Computed values

DFT (PBEsol) gives the (11-20) surface of GaAl<sub>2</sub>Sb<sub>3</sub> in P3m1, trigonal (8.7 Å slab) a conduction band minimum below the vacuum level of 4.17 eV.
rSCAN gives the (010) surface of KSb<sub>2</sub> in C2/m, monoclinic (8.4 Å slab) an ionization potential (IP) of 4.05 eV.
DFT (PBEsol) predicts that the (100) surface of RuC<sub>2</sub> in Pmmn, orthorhombic (5.1 Å slab) (remark: doubtful: the cells may differ in a second way, such as a distortion that only some of them made, so their differences needn't come from the stated change) has an average DOS within approximately ±0.2 eV of the Fermi level of 0.627 states/eV per atom.
PBE+D3 predicts that the (001) surface of rock-salt BaSe in Fm-3m (13.3 Å film) (remark: doubtful: it includes the strain energy of another functional's geometry) has a surface energy γ of 0.40 J m-2.
PBE+D3(BJ) predicts that a neutral indium vacancy defect (site 2 of 2) in InS in R3m, rhombohedral (28-atom cell, S-rich growth conditions) has an E<sub>form</sub> of 1.64 eV.
DFT (PBE) gives a tungsten-for-tantalum substitution in TaMoN in P4/nmm, tetragonal (W doping level: 25%) an average DOS within approximately ±0.4 eV of the Fermi level of 0.315 states/eV per atom.
DFT (PBE) predicts that ScAlO3 in R32 has a formation energy of -3.18 eV/atom.
SevenNet-0 (machine-learned potential) predicts that Li<sub>2</sub>Ga<sub>2</sub>S<sub>3</sub>O in Pc, monoclinic has a G<sub>VRH</sub> of 21.32 GPa, a polycrystalline Young's modulus (Hill) of 54.17 GPa, a highest zone-center phonon frequency of the computed cell of 516.4 1/cm, an energy of mixing ΔE<sub>mix</sub> (reference states: LiGaO<sub>2</sub> and LiGaS<sub>2</sub>, both in space group Pna21) of 31.44 meV/atom, a Hill-averaged Poisson ratio of 0.271 and a longitudinal acoustic velocity (polycrystalline average) of 4.698 km s⁻¹.